Calculations on Ti3Zn3N (space group Fd-3m) with r²SCAN yield a Ti 3d PDOS at EF (states/eV/Ti atom) of 1.18, a Zn 3d PDOS at EF (states/eV/Zn atom) of 0.019 and a N 2p PDOS at EF (states/eV/N atom) of 0.061.
With r²SCAN, we obtain for La2NiIn10 (space group I4/mmm) a La 5d PDOS at EF (states/eV/La atom) of 0.31, a La 4f PDOS at EF (states/eV/La atom) of 0.14, a Ni 3d PDOS at EF (states/eV/Ni atom) of 0.36, an In 5s PDOS at EF (states/eV/In atom) of 0.060 and an In 5p PDOS at EF (states/eV/In atom) of 0.14.
With r²SCAN, we obtain for Ti2Cu3Ga3 (space group Pmmm) a Ti 3d PDOS at EF (states/eV/Ti atom) of 1.49, a Cu 3d PDOS at EF (states/eV/Cu atom) of 0.20, a Ga 4s PDOS at EF (states/eV/Ga atom) of 0.024 and a Ga 4p PDOS at EF (states/eV/Ga atom) of 0.25.
Calculations on TaNb2C2 (space group Immm) with r²SCAN yield a Ta 5d PDOS at EF (states/eV/Ta atom) of 0.47, a Nb 4d PDOS at EF (states/eV/Nb atom) of 0.50 and a C 2p PDOS at EF (states/eV/C atom) of 0.082.
With r²SCAN, we obtain for Tm2YbS4 (space group Pnma) a Tm 5d PDOS at EF (states/eV/Tm atom) of 0.016, an Yb 5d PDOS at EF (states/eV/Yb atom) of 0.014, an Yb 4f PDOS at EF (states/eV/Yb atom) of 2.28 and a S 3p PDOS at EF (states/eV/S atom) of 0.006.
With r2SCAN+rVV10, we obtain for La4CN (space group P2/m) a La 5d PDOS at EF (states/eV/La atom) of 0.69, a La 4f PDOS at EF (states/eV/La atom) of 0.076, a C 2p PDOS at EF (states/eV/C atom) of 0.12 and a N 2p PDOS at EF (states/eV/N atom) of 0.049.
With r²SCAN, we obtain for ScP (space group P63/mmc) a Sc 3d PDOS at EF (states/eV/Sc atom) of 0.14 and a P 3p PDOS at EF (states/eV/P atom) of 0.062.
Calculations on PaSi2 (space group P6/mmm) with r²SCAN yield a Pa 6d PDOS at EF (states/eV/Pa atom) of 0.42, a Pa 5f PDOS at EF (states/eV/Pa atom) of 1.81 and a Si 3p PDOS at EF (states/eV/Si atom) of 0.19.
With r²SCAN, we obtain for Y4RuAl (space group C2/c) an Y 4d PDOS at EF (states/eV/Y atom) of 0.92, a Ru 4d PDOS at EF (states/eV/Ru atom) of 0.34 and an Al 3p PDOS at EF (states/eV/Al atom) of 0.56.
With r²SCAN, we obtain for Sr2Mg3Pd2 (space group C2/m) a Sr 4d PDOS at EF (states/eV/Sr atom) of 0.74 and a Pd 4d PDOS at EF (states/eV/Pd atom) of 0.12.
Calculations on Ni3Ge2 (space group Cmcm) with r²SCAN yield a Ni 3d PDOS at EF (states/eV/Ni atom) of 0.40, a Ge 4s PDOS at EF (states/eV/Ge atom) of 0.060 and a Ge 4p PDOS at EF (states/eV/Ge atom) of 0.25.
With r²SCAN, we obtain for MgHfCo2 (space group P4/mmm) a Hf 5d PDOS at EF (states/eV/Hf atom) of 0.23 and a Co 3d PDOS at EF (states/eV/Co atom) of 0.21.